Relaxed structures from a DFT study of the etch step *Mg + *OH + HCl(g) → *Mg-Cl + H2O(g) (HCl turning OH into H2O; once the site has reacted with 1 HCl) on bare MgO(100)

They can include metastable forms, forms that only their symmetry keeps from distorting, and reference structures, such as a clean host or a free molecule. Many lattices were held, and may come from another functional. Learned potentials proposed many of the starting structures, and made any amorphous part.

A slab (2 Cl, 48 Mg and 47 O atoms), relaxed in r2SCAN+rVV10 with the first 32 atoms held:
97
Lattice="11.8655 0 0 0 11.8655 0 0 0 22.5" pbc="T T F"
O 1.464 1.476 6
O 4.431 1.476 6
O 7.397 1.476 6
O 10.364 1.476 6
Mg 2.948 2.96 6.04
Mg 5.915 2.96 6.04
Mg 8.881 2.96 6.04
Mg 11.847 2.96 6.04
O 1.464 4.442 6
O 4.431 4.442 6
O 7.397 4.442 6
O 10.364 4.442 6
Mg 2.948 5.926 6.04
Mg 5.915 5.926 6.04
Mg 8.881 5.926 6.04
Mg 11.847 5.926 6.04
O 1.464 7.408 6
O 4.431 7.408 6
O 7.397 7.408 6
O 10.364 7.408 6
Mg 2.948 8.892 6.04
Mg 5.915 8.892 6.04
Mg 8.881 8.892 6.04
Mg 11.847 8.892 6.04
O 1.464 10.375 6
O 4.431 10.375 6
O 7.397 10.375 6
O 10.364 10.375 6
Mg 2.948 11.859 6.04
Mg 5.915 11.859 6.04
Mg 8.881 11.859 6.04
Mg 11.847 11.859 6.04
Mg 1.447 1.451 7.995
O 0.009 0.023 8.128
O 2.936 0.033 8.148
O 8.871 0.005 8.101
Mg 4.434 1.473 8.128
Mg 7.404 1.474 8.104
O 5.906 2.963 8.113
O 8.891 2.958 8.122
Mg 1.461 4.447 8.138
Mg 7.402 4.448 8.115
Mg 4.446 4.463 8.107
Mg 10.348 4.457 8.112
O 2.949 5.916 8.117
O 5.916 5.925 8.109
O 8.878 5.922 8.111
O 11.846 5.912 8.119
Mg 1.448 7.432 8.126
Mg 4.431 7.412 8.112
Mg 7.403 7.412 8.106
Mg 10.371 7.43 8.131
O 2.958 8.892 8.107
O 5.914 8.887 8.104
O 8.866 8.878 8.095
O 11.848 8.887 8.113
Mg 1.433 10.376 8.147
Mg 4.443 10.357 8.103
Mg 7.406 10.366 8.108
Mg 10.379 10.367 8.118
O 5.907 11.86 8.109
Mg 10.382 1.442 8.163
O 0.01 2.93 8.176
O 2.917 2.931 8.168
O 10.264 10.348 10.114
O 4.422 1.48 10.222
O 7.393 1.475 10.218
Mg 5.945 2.961 10.185
Mg 8.856 2.953 10.198
Mg 3.074 3.088 10.227
Mg 11.717 3.067 10.241
O 1.466 4.428 10.231
O 7.396 4.44 10.226
O 4.465 4.476 10.23
O 10.332 4.466 10.233
Mg 5.925 5.943 10.19
Mg 8.875 5.94 10.195
Mg 2.947 5.964 10.192
Mg 11.84 5.962 10.195
O 1.469 7.401 10.231
O 4.432 7.41 10.22
O 7.392 7.406 10.22
O 10.354 7.394 10.228
Mg 2.935 8.878 10.192
Mg 5.925 8.885 10.186
Mg 8.875 8.887 10.189
O 4.474 10.348 10.219
O 1.525 10.409 10.156
O 7.381 10.373 10.212
Mg 3.071 11.725 10.215
Mg 5.945 11.847 10.182
Mg 8.858 11.837 10.174
O 10.378 1.467 10.271
Mg 11.83 8.881 10.413
Mg 11.704 11.596 10.582
Cl 1.502 1.509 11.39
Cl 11.756 10.08 12.671
